First-principles data

formula	symmetry	system	functional	result
bixbyite In2O3	Ia-3	Si on In's site next to Ti on In's site, charge +2, C1 symmetry	RPBE at r²SCAN's lattice	mean separation of the defect's silicon atom from 4 neighbouring oxygen atoms 1.709 angstrom
monoclinic Ga2O3	-	complex formed by gallium-site silicon and gallium-site beryllium (Si_Ga–Be_Ga), charge state 0, 4-fold coordinated Ga site, C1 symmetry	RPBE at r²SCAN's lattice	mean separation of the defect's silicon atom from 4 neighbouring oxygen atoms 1.663 angstrom; mean separation of the defect's beryllium atom from 2 neighbouring oxygen atoms 1.655 angstrom